Computed values

Cd<sub>2</sub>Ti<sub>2</sub>P<sub>3</sub>Cl<sub>3</sub> [C2/m] / SevenNet-0+D3(BJ) (machine-learned potential) / E<sub>form</sub>: -0.76 eV/atom
Tb2V5Co6Ni6 [R-3m] / GGA-PBE / E<sub>form</sub>: -0.16 eV/atom
Co<sub>3</sub>Cu<sub>2</sub> [P3m1], biaxially strained by -1% in the (0001) plane / GGA-PBEsol / magnetic moment per atom: 0.95 Bohr magnetons per atom
HfTi<sub>3</sub>Si<sub>8</sub> [Amm2], biaxially strained by -2% in the (100) plane / PET-OMat-S (machine-learned potential) / ΔE vs. the undeformed cell: 8.669 meV/atom / mean in-plane stress σ<sub>∥</sub> (positive = tensile): -4.775 GPa